First-principles data

r2SCAN meta-GGA predicts that vacancy-mediated migration of Pt in IrSi (iridium monosilicide) (Pnma, #62) (at a Si lattice site with a paired Si vacancy, cell axes ordered b < a < c) (remark: not checked against measurements) has an E_b(solute–vacancy), with E_b > 0 for attraction of 0.52 eV.
r2SCAN ΔSCF on r2SCAN+rVV10 geometries gives an F atom (bonded to As of the surface) of reacted ClF3 (split into Cl (on As), F (on As) and 2 × F (on Ga)) on GaAs(110) (clean surface) (adsorption density 0.74 nm⁻²) (remark: not checked against measurements; other products may be lower) a F 1s CLS relative to gas-phase ClF₃ (F bonded to Cl, averaged over 3 atoms) of -3.99 eV, an initial-state term of the F 1s core-level binding-energy shift relative to F with an Cl neighbour in gaseous ClF₃, averaged over 3 such atoms of -2.14 eV and a final-state (screening) contribution to the F 1s binding-energy shift relative to F bonded to Cl in gaseous ClF₃, averaged over 3 such atoms of -1.85 eV.
rev-vdW-DF2 gives a 6-layer MoS₂ stack with AbA CaC AbA BcB CaC AbA stacking (anion positions in capital letters, lowest atomic plane first) (remark: not checked against measurements) a vdW gap d_vdW between layers 1 and 2 from the bottom (atomic plane to atomic plane) of 3.017 Å, a vdW gap d_vdW between layers 2 and 3 from the bottom (atomic plane to atomic plane) of 3.016 Å, a vdW gap d_vdW between layers 3 and 4 from the bottom (atomic plane to atomic plane) of 3.015 Å, a vdW gap d_vdW between layers 4 and 5 from the bottom (atomic plane to atomic plane) of 3.015 Å and a vdW gap d_vdW between layers 5 and 6 from the bottom (atomic plane to atomic plane) of 3.017 Å.
HSE06 hybrid DFT gives an Al substitutional on Hf paired with a W substitutional on Hf (Al_Hf–W_Hf) in monoclinic hafnium dioxide (P2₁/c, #14) (charge 0, spin 1/2, about C1 symmetry, nucleus: Al with 6 O at 1.85 to 2.18 Å, part of the defect, 3.8 Å from the atom with the most spin) a ²⁷Al quadrupolar coupling constant of -4.22 MHz, an EFG asymmetry parameter η of 0.49 and a Voronoi spin population of the atom of 0.001 electrons.